Compound & Functional & Energy from the start [eV] \\
\hline
Si(001) surface with 1 B, 2 Cl and 1 H atoms added (configuration 706150) & PBEsol & -0.60 \\